Relaxed structures from a DFT study of Ir(C2H4)2Cp adsorbed on Ir(211) precovered with 4.4 CO per nm²

They can include metastable forms and reference structures, such as a clean host or a free molecule. Learned potentials proposed many of the starting structures, and made any amorphous part.

A slab (C17H13Ir121O8), relaxed in rev-vdW-DF2 with the first 60 atoms held:
159
Lattice="13.643 0 0 -2.7286 13.3674 0 0 0 30" pbc="T T F"
Ir 6.822 0 6
Ir -0.273 1.337 6
Ir 6.276 2.674 6
Ir -0.819 4.01 6
Ir 5.73 5.347 6
Ir -1.364 6.684 6
Ir 5.184 8.02 6
Ir -1.91 9.357 6
Ir 4.639 10.694 6
Ir -2.456 12.031 6
Ir 2.183 0.446 6.788
Ir 8.732 1.782 6.788
Ir 1.637 3.119 6.788
Ir 8.186 4.456 6.788
Ir 1.091 5.792 6.788
Ir 7.64 7.129 6.788
Ir 0.546 8.466 6.788
Ir 7.094 9.803 6.788
Ir 0 11.139 6.788
Ir 6.549 12.476 6.788
Ir 11.187 0.891 7.575
Ir 4.093 2.228 7.575
Ir 10.642 3.565 7.575
Ir 3.547 4.901 7.575
Ir 10.096 6.238 7.575
Ir 3.002 7.575 7.575
Ir 9.55 8.912 7.575
Ir 2.456 10.248 7.575
Ir 9.004 11.585 7.575
Ir 1.91 12.922 7.575
Ir 0 0 8.363
Ir 6.549 1.337 8.363
Ir -0.546 2.674 8.363
Ir 6.003 4.01 8.363
Ir -1.091 5.347 8.363
Ir 5.457 6.684 8.363
Ir -1.637 8.02 8.363
Ir 4.912 9.357 8.363
Ir -2.183 10.694 8.363
Ir 4.366 12.031 8.363
Ir 9.004 0.446 9.151
Ir 1.91 1.782 9.151
Ir 8.459 3.119 9.151
Ir 1.364 4.456 9.151
Ir 7.913 5.792 9.151
Ir 0.819 7.129 9.151
Ir 7.367 8.466 9.151
Ir 0.273 9.803 9.151
Ir 6.822 11.139 9.151
Ir -0.273 12.476 9.151
Ir 4.366 0.891 9.938
Ir 10.914 2.228 9.938
Ir 3.82 3.565 9.938
Ir 10.369 4.901 9.938
Ir 3.274 6.238 9.938
Ir 9.823 7.575 9.938
Ir 2.729 8.912 9.938
Ir 9.277 10.248 9.938
Ir 2.183 11.585 9.938
Ir 8.732 12.922 9.938
Ir 13.347 1.335 10.728
Ir 6.264 2.673 10.689
Ir 12.814 4.003 10.718
Ir 5.715 5.359 10.685
Ir 12.256 6.678 10.726
Ir 5.156 8.023 10.707
Ir 11.714 9.352 10.725
Ir 4.626 10.686 10.705
Ir 11.169 12.032 10.72
Ir 4.073 13.349 10.689
Ir 2.159 0.449 11.482
Ir 8.702 1.768 11.461
Ir 1.61 3.117 11.512
Ir 8.155 4.451 11.458
Ir 1.069 5.784 11.481
Ir 7.62 7.138 11.464
Ir 0.527 8.469 11.487
Ir 7.074 9.813 11.488
Ir -0.023 11.128 11.486
Ir 6.531 12.459 11.479
Ir 4.09 2.233 12.233
Ir 11.191 0.894 12.32
Ir 10.637 3.562 12.313
Ir 3.527 4.886 12.286
Ir 10.11 6.228 12.322
Ir 2.998 7.569 12.304
Ir 9.55 8.921 12.301
Ir 2.439 10.248 12.307
Ir 9.001 11.584 12.307
Ir 1.904 12.924 12.277
Ir 6.534 1.325 13.08
Ir 13.075 2.674 13.082
Ir 5.976 4.021 13.085
Ir 12.534 5.348 13.097
Ir 5.466 6.687 13.101
Ir -1.629 8.005 13.098
Ir 4.895 9.34 13.078
Ir 11.449 10.701 13.087
Ir 4.353 12.033 13.068
Ir -2.718 13.357 13.101
Ir 8.375 3.102 13.746
Ir 8.96 0.409 13.756
Ir 7.854 5.83 13.758
Ir 0.81 7.119 13.778
Ir 7.33 8.445 13.779
Ir -0.279 12.472 13.778
Ir 1.894 1.755 13.977
Ir 1.299 4.467 14.012
Ir 0.207 9.798 14.002
Ir 6.719 11.111 14.003
Ir 3.285 6.235 14.533
Ir 2.18 11.617 14.53
Ir 4.39 0.894 14.577
Ir 10.716 2.205 14.599
Ir 3.869 3.559 14.59
Ir 10.179 4.845 14.598
Ir 9.781 7.572 14.586
Ir 2.728 8.901 14.619
Ir 9.248 10.229 14.6
Ir 8.719 12.92 14.591
Ir 6.461 2.72 15.453
C 1.352 1.491 15.725
C 0.667 4.509 15.741
C 6.134 11.045 15.747
C -0.372 9.694 15.752
C 4.284 4.609 16.346
H 4.095 5.758 16.313
H 2.726 12.377 16.346
C 5.189 0.138 16.361
C 10.197 7.416 16.383
C 3.013 8.941 16.448
C 8.982 13.177 16.405
H 7.335 0.439 16.491
C 9.574 2.139 16.498
C 9.109 4.452 16.496
H 6.378 5.167 16.469
C 9.401 10.257 16.455
C 8.407 3.107 16.566
C 6.391 0.969 16.686
C 10.818 2.842 16.683
C 5.715 4.315 16.679
C 10.527 4.284 16.681
H 9.439 1.108 16.828
O 1.038 1.337 16.829
O 0.277 4.531 16.833
H 8.586 5.35 16.825
O -0.721 9.632 16.853
O 5.782 11.029 16.851
H 4.355 0.224 17.076
H 3.546 4.226 17.072
H 11.196 5.006 17.149
H 11.712 2.434 17.155
O 10.487 7.333 17.505
O 9.163 13.342 17.541
H 7.96 3.018 17.576
O 3.22 8.964 17.591
O 9.505 10.271 17.608
H 6.372 1.335 17.727
H 5.839 3.982 17.724
